Calculated properties

Ru2B9N9 in R3m; r2SCAN meta-GGA; volume: 7 Å³ per atom
ZrNF in P21/c; r2SCAN meta-GGA; volume: 13 Å³ per atom